Calculated properties

Q: What does r2SCAN on HSE06 geometries give for a complex of hydrogen at an interstitial site and a vanadium atom occupying a silicon lattice site in 4H-silicon carbide (4H polytype, charge +1, spin 1/2, on the quasi-cubic site of Si, about C1 symmetry, nucleus: C with 3 Si at 1.87 to 1.88 Å and 1 V at 1.92 Å, 1.92 Å from the atom with the most spin) (remark: in a test radical the isotropic part was over 25% off the all-electron value)?
A: The isotropic ¹³C hyperfine coupling constant is -12.8 MHz and the anisotropic ¹³C HFC A_aniso (A∥ = A_iso + 2A_aniso) is 2.16 MHz.